[hybrid DFT (HSE06)] Y2AsTe [R-3m] (remark: without LO-TO splitting): highest-frequency Γ mode without LO–TO splitting = 213 1/cm
[hybrid DFT (HSE06)] MAX-phase GaZr2C: atomic volume = 16.9 Å^3/atom
[r²SCAN+D3(BJ)] Ti2Zr2Se7S [Cm]: ΔHf = -1.45 eV/atom
[PBEsol+DMFT] L12 Rh3Ti: largest long-lived d-shell local moment in the paramagnetic state = 0.072 μB, largest instantaneous d-shell moment m_inst = 1.555 μB, quasiparticle mass enhancement 1/Z = 1.145
[DFT (PBEsol)] NbGaO4 [I-4] (remark: without LO-TO splitting): highest-frequency Γ mode without LO–TO splitting = 1013 1/cm
[DFT (PBEsol)] ZnOsNa2C6N6 [Fm-3m]: median optical transition energy = 7.340 eV, hole eff. mass (directional harmonic avg.) = 1.552 m0
[HISS] WZn2CaAs4 [I-42m]: atomic volume = 25.4 Å^3/atom
[r²SCAN+D3(BJ)] Nb6TiZr2 [Fmmm], under 3 GPa: N(E) within ~0.2 eV of EF = 1.478 states/eV per atom
[hybrid DFT (HSE06)] Cu2NiPt [Pmm2]: magnetic moment per atom = 0.26 μ_B/atom
[Stillinger-Weber (force field)] Zn2HgCdTe2Se2 [P2]: bulk modulus = 59 GPa
[DFT (PBEsol)] Ti4N2PSe [P-6m2]: ρ(300 K) = 19.4 μΩ-cm
[PET-OMAD-S (machine-learned potential)] Li2O [Fm-3m], +0.8% strain applied along the [110] axis: lattice thermal conductivity (κxx + κyy + κzz)/3 at 300 K = 18.02 W m⁻¹ K⁻¹, average lattice thermal conductivity of the isotopically pure crystal at 300 K = 18.51 W m⁻¹ K⁻¹
[DFT (PBEsol)] Na2Li2SSe [P4mm]: VRH shear modulus G = 22.39 GPa, Young's modulus (Voigt–Reuss–Hill average) = 55.18 GPa, elastic tensor component C11 = 72.23 GPa, elastic tensor component C12 = 7.23 GPa, elastic tensor component C13 = 22.29 GPa
[rVV10] ordered Cd0.25Hg0.75O [Pm]: ρ_calc = 9.971 g/cm3, mean nearest-neighbor separation = 2.094 Å, length of lattice vector a = 3.553 Å, lattice constant b = 5.334 Å, lattice parameter c = 6.949 Å, conventional unit-cell parameter β = 100.2 °
[hybrid DFT (HSE06)] Hg2Cd2SeS2Te [Pm], +1% strain applied along the [010] axis: calculated lowest direct band-gap energy E_dir = 0.362 eV
[hybrid DFT (HSE06)] MgPbSrO2ICl [Cm] (remark: without LO-TO splitting): highest-frequency Γ mode without LO–TO splitting = 604 1/cm